DFT results

## tungsten selenide WSe2, tungsten recoil atom, 2H form, one trajectory with 17.2 eV transferred to an atom bound to 6 selenium atoms, supercell of 150 atoms at 0 K on the r2SCAN+rVV10 lattice, initial momentum approx. 3° off [0001] and 48° off the direction toward a bonded neighbour, its line passing 0.2 Å from the Se site 4.9 Å further on
r2SCAN molecular dynamics results
number of vacant Se sites left: 0.00
number of vacant W sites left: 1
number of atoms left out of place (interstitial, shifted or on another element's site): 1
number of atoms that took a like atom's site: 0.00
final distance of the struck atom from its site: 2.5 Å

## intermetallic RhAl in Pm-3m, vacancy-mediated migration of Ir, occupying the Rh lattice site, associated with a missing Rh atom
DFT-r2SCAN results
Bader charge of Ir (in the lowest state): -3.29 e
magnetic moment of Ir (in the lowest state): 0 μB
relaxation volume (in the lowest state): -3.7 Å³
shortest Ir-Al distance (in the lowest state): 2.56 Å
shortest Ir-Rh distance (in the lowest state): 2.97 Å

## initially bare CoSi2(111), ending in a Si-Co-Si trilayer, after adsorbing 16.4 S per nm², reaction S(g) → S(surface), 1.10 nm² cell
r2SCAN+rVV10 results
remark: not checked against measurements; a rebuilt layer, which a real surface needn't reach
mean reaction energy (from zero up to this coverage): -4.11 eV

## reaction 3/2 Al(C2H5)3(g) + IrCl(CO)3(g) → IrAl(s) + 1/2 Al(C2H5)Cl2(g) + 2 C2H4(g) + 2 C2H6(g) + 3 CO(g)
RPBE//rev-vdW-DF2 results
remark: this method missed its lab check, putting depositions too far uphill
electronic reaction energy: -0.99 eV
reaction free energy with each gas at 1 bar (200 °C): -4.27 eV
reaction free energy with each gas at 1 bar (300 °C): -4.90 eV
reaction free energy with each gas at 1 bar (400 °C): -5.52 eV

## rearranged form of fluorinated wurtzite ZnO(10-10), with F, recoil ejection of F from the surface, kick along the outward normal to the F atom, which has 3 F-Zn bonds to the surface and lies 1.93 Å below the highest atom, 1.34 nm² cell at 0 K, one trajectory after a recoil of 7.238 eV
r2SCAN molecular dynamics results
kinetic energy of the F along the normal (at 64.09 fs): 1.00 eV
kinetic energy of the F along the normal (at 81.53 fs): 0.77 eV

## a-InGaZnO4 model prepared by cooling at 3 K/ps, Ga atom (bonded to 5 O; to 4 O without the defect; 3.17 Å from the defect) at an O vacancy (charge +2; the missing O was bonded to 1 Ga and 2 Zn; nearest metals Zn at 2.1 Å, Ga at 2.1 Å, Zn at 2.9 Å, In at 2.9 Å and Ga at 3.1 Å)
HSE06 on r2SCAN geometries results
remark: such values missed their lab check; a learned potential made the glass; includes a lasting rearrangement of the glass
quadrupole coupling C_Q of ⁷¹Ga: 20.0 MHz

## antipolar orthorhombic (Pbca) ZrO2 with La on 6.25% of the cation sites and Ta on 6.25% of the cation sites, clamped to the polar phase's (001) plane at -2% biaxial strain, in its own lowest orientation, one quasi-random Zr28La2Ta2O64 cell
r2SCAN+rVV10 results
effective coordination number of O: 3.3
mean bond length of O: 2.146 Å

## a regular Hf-O bond near the interface of orthorhombic Hf0.5Zr0.5O2(100) on amorphous SiO2, 0.2 Å into the orthorhombic Hf0.5Zr0.5O2 from interface 1, total charge 0, reaction: among the atoms of Hf-O + HF, a step that breaks Zr-O, Hf-O, Hf-O, Hf-O, Si-O and F-H and forms Zr-O, Hf-O, Hf-O, Si-F and O-H
DFT-HSE06 results
remark: one path at one site in one model; a more direct path may be much lower; an end point may not be fully relaxed; the path dips below its end; not checked against measurements
reverse barrier: 1.53 eV

## C-type Y2O3, complex formed by Al on the Y site and Hf on the Y site (AlY–HfY), charge 0, spin 1/2, on the Y site with 6 O at a mean 2.28 Å and the Y site with 6 O at a mean 2.28 Å, about C1 symmetry, nucleus: Y with 6 O at 2.24 to 2.52 Å, with the most spin
r2SCAN on HSE06 geometries results
net spin on the atom (in its Voronoi cell): 0.204 electrons

## As2Se3 in non-crystalline form, reaction As-As + HCl → As-Cl + H-As of one molecule with one As-As bond, one bond chosen as typical (2.52 Å), attacked As coordinated by 2 Se and 1 As, leaving As by 2 Se and 1 As, angles to the bond 93°, 106°
rev-vdW-DF2 on r2SCAN+rVV10 geometries results
remark: not checked against measurements; a learned potential made the glass
energy of the molecule beside the bond before it reacts (relative to the free gas and the empty glass): -0.33 eV

## oxygen vacancy in amorphous In–Ga–O (In:Ga = 1:5), site average
HSE06 (relaxed in HSE06) results
remark: a learned potential made the glass; not checked against measurements
lowest single-hop barrier (charge +2, the vacancy moves): 0.78 eV

## TiAl in P4/mmm, L10 structure, in shear on (001) along [110], other stresses relaxed
RPBE results
remark: past the first instability in r2SCAN
true shear stress (at 21% shear strain): 15.1 GPa
true shear stress (at 24.5% shear strain): 15.3 GPa
true shear stress (at 28% shear strain): 14.8 GPa

## free-standing (111) slab of polar orthorhombic (Pca21) HfO2 with 5 cation layers, polar axis: c, adsorbate: O as peroxide, atoms added per face per cell: 4, cell area: 45 Å²
r2SCAN+rVV10 results
remark: not checked against measurements; the relaxation didn't fully converge; without spin, though a triplet is lower in r2SCAN+rVV10
change from the bulk in the spacing between cation layers 1 and 2 (counted from the polarization's positive face): 1.6 %
change from the bulk in the spacing between cation layers 2 and 3 (counted from the polarization's positive face): -0.4 %
change from the bulk in the spacing between cation layers 3 and 4 (counted from the polarization's positive face): -0.2 %
change from the bulk in the spacing between cation layers 4 and 5 (counted from the polarization's positive face): 8.8 %

## MoCl5 adsorbed on the silicon-terminated (112) face of tetragonal MoSi2 already covered with 6.5 chlorine atoms per square nanometer, periodic surface cell of 1.24 square nanometres
r2SCAN+rVV10//rev-vdW-DF2 results
remark: the same calculation in rev-vdW-DF2 missed its lab check on clean surfaces; the surface itself rearranges; the layer rearranges into a higher form than its reference, and a lower one may exist; an adsorbed state may be short-lived; may include a further rebuilding of the surface; it binds differently on the clean surface
change in adsorption energy from the clean surface (positive if weaker): 2.14 eV

## orthorhombic Pca2_1 ZrO2:Sr (3.12% of cation sites) with compensating vacancies on 1.56% and additional uncompensated vacancies on 3.12% of the O sites, zero stress, one Zr31SrO61 special quasirandom structure (SQS)
DFT (LDA) results
remark: not checked against measurements
Hill bulk modulus: 208 GPa
Hill shear modulus: 96 GPa

## 2H-AlN, complex formed by Be on the Al site and Hf on the Al site (BeAl–HfAl), charge -1, spin 1/2, about C1 symmetry, nucleus: N with 4 Al at 1.87 to 1.90 Å, 3.5 Å from the atom with the most spin
PBEsol on HSE06 geometries results
isotropic ¹⁴N hyperfine coupling a: 21.3 MHz
axial ¹⁴N hyperfine coupling b (A∥ = a + 2b): 0.99 MHz
quadrupole coupling eQVzz/h of ¹⁴N: -0.05 MHz
net spin on the atom (in its Voronoi cell): 0.033 electrons